r2SCAN+rVV10 on rev-vdW-DF2 geometries predicts that an ordered monolayer of the phosphonic acid C6H7O3P (R-PO(OH)2 → RPO3H* + ½ H2, R = phenyl) on (110) face of bare tantalum (2-molecule cell, 3.72 molecules/nm²) (remark: this kind of calculation missed its lab check; such changes were mostly too negative) has a Φ_coated − Φ_uncoated of -2.84 eV. r2SCAN+rVV10 on rev-vdW-DF2 geometries predicts that an ordered monolayer of the thiol C10H5F17S (R-SH → RS* + ½ H2, R = 1H,1H,2H,2H-perfluorodecyl) on (100) face of bare copper (1-molecule cell, 2.63 molecules/nm²) (remark: this kind of calculation missed its lab check; without the metal adatoms that real thiolates bind; such changes were mostly too negative) has a Φ_coated − Φ_uncoated of -0.98 eV. rev-vdW-DF2 predicts that an ordered monolayer of the carboxylic acid C7H6O2 (R-COOH → RCOO* + ½ H2, R = phenyl) on (110) face of bare tungsten (1-molecule cell, 3.54 molecules/nm²) (remark: this kind of calculation missed its lab check; such changes were mostly too negative; a carboxylate has bent over, and binds through its carbon too) has a Φ_coated − Φ_uncoated of -0.67 eV. BEEF-vdW on rev-vdW-DF2 geometries predicts that an ordered monolayer of the alcohol C8H18O (R-OH → RO* + H*, R = octyl, H* on a surface anion) on bare anatase TiO2(101) (5.17 molecules per nm², 2 per cell) (remark: this kind of calculation missed its lab check; such changes were mostly too negative; protons moved, so the layer isn't quite the equation's product) has a coating-induced work function change Δφ from the vacuum level shift under flat-band conditions of -1.72 eV. BEEF-vdW on rev-vdW-DF2 geometries predicts that an ordered monolayer of the thiol C4H10S (R-SH → RS* + ½ H2, R = butyl) on (111) face of bare silver (1-molecule cell, 4.63 molecules/nm²) (remark: this kind of calculation missed its lab check; without the metal adatoms that real thiolates bind; such changes were mostly too negative) has a Φ_coated − Φ_uncoated of -0.32 eV. rev-vdW-DF2 predicts that an ordered monolayer of the carboxylic acid C9H18O2 (R-COOH → RCOO* + ½ H2, R = octyl) on (110) face of bare molybdenum (1-molecule cell, 4.77 molecules/nm²) (remark: this kind of calculation missed its lab check; such changes were mostly too negative; a carboxylate has bent over, and binds through its carbon too) has a Φ_coated − Φ_uncoated of -0.91 eV. r2SCAN+rVV10 on rev-vdW-DF2 geometries gives an ordered monolayer of the thiol C11H24S (R-SH → RS* + H*, R = undecyl, H* on a surface anion) on bare (111) surface of Cu2O (1-molecule cell, 3.23 molecules/nm²) (remark: this kind of calculation missed its lab check; such changes were mostly too negative; a non-stoichiometric surface may be more stable; includes a rearrangement of the surface) a coating-induced work function change Δφ from the vacuum level shift under flat-band conditions of -1.37 eV. optB88-vdW on rev-vdW-DF2 geometries gives an ordered monolayer of the carboxylic acid C13H10O2 (R-COOH → RCOO* + ½ H2, R = biphenyl-4-yl) on bare (100) surface of TiN (2-molecule cell, 4.48 molecules/nm²) (remark: this kind of calculation missed its lab check; such changes were mostly too negative; noisy by about 0.05 eV) a Φ_coated − Φ_uncoated of -0.17 eV. BEEF-vdW on rev-vdW-DF2 geometries predicts that an ordered monolayer of the thiol C12H23F3S (R-SH → RS* + H*, R = 12,12,12-trifluorododecyl, H* on a surface anion) on bare m-HfO2(001) surface (1-molecule cell, 3.79 molecules/nm²) (remark: this kind of calculation missed its lab check; such changes were mostly too negative) has a coating-induced work function change Δφ from the vacuum level shift under flat-band conditions of 1.45 eV. r2SCAN+rVV10 on rev-vdW-DF2 geometries gives an ordered monolayer of the thiol C8H18S (R-SH → RS* + ½ H2, R = octyl) on bare Au(111) (4.58 molecules per nm², 1 per cell) (remark: this kind of calculation missed its lab check; without the metal adatoms that real thiolates bind; such changes were mostly too negative; without the herringbone reconstruction) a Φ_coated − Φ_uncoated of -1.34 eV. BEEF-vdW on rev-vdW-DF2 geometries gives an ordered monolayer of the alcohol C12H26O (R-OH → RO* + ½ H2, R = dodecyl) on (0001) face of bare ruthenium (2-molecule cell, 4.54 molecules/nm²) (remark: this kind of calculation missed its lab check; such changes were mostly too negative) a Φ_coated − Φ_uncoated of -1.89 eV. rev-vdW-DF2 predicts that an ordered monolayer of the sulfonic acid C10H5F17O3S (R-SO3H → RSO3* + H*, R = 1H,1H,2H,2H-perfluorodecyl, H* on a surface anion) on Al2O3(0001) (α phase, clean surface) (2-molecule cell, 3.41 molecules/nm²) (remark: this kind of calculation missed its lab check; such changes were mostly too negative) has a coating-induced work function change Δφ from the vacuum level shift under flat-band conditions of 0.93 eV.